With r2SCAN+rVV10, we obtain for a vacuum-separated Hf0.5Zr0.5O2 (110) slab containing 8 cation layers and constructed from the monoclinic structure (space group P21/c) (layer-by-layer Hf/Zr alternation, 3 O per surface exchanged for F (2 F per O) in a 38 Å² cell) (remark: not checked against measurements) a mean cation q_Bader (cation layer 7 from the higher-E_vac face) of 2.72 e and a mean cation q_Bader (cation layer 8 from the higher-E_vac face) of 2.72 e.
Calculations on a free-standing (101) film of 8 cation layers cut from polar orthorhombic (Pca21) HfO2 (polar axis c, 1×2 cell, with 1 × (O²⁻ added on the positive face and O²⁻ taken off on the negative face) per 73 Å² cell) with r2SCAN+rVV10 (remark: not checked against measurements) yield an avg. cation Bader charge, cation layer no. 7 from positive polar face of 2.65 e and an avg. cation Bader charge, cation layer no. 8 from positive polar face of 2.58 e.
Calculations on a free-standing ZrO2 slab (parent phase: polar orthorhombic Pca21, orientation: (101), cation layers: 8) (polar axis along c, 1 H2O adsorbed on each surface per 37 Å² cell) with r2SCAN+rVV10 (remark: not checked against measurements; it may have no barrier to the lower form; only metastable) yield an avg. cation Bader charge, cation layer no. 7 from positive polar face of 2.68 e and an avg. cation Bader charge, cation layer no. 8 from positive polar face of 2.65 e.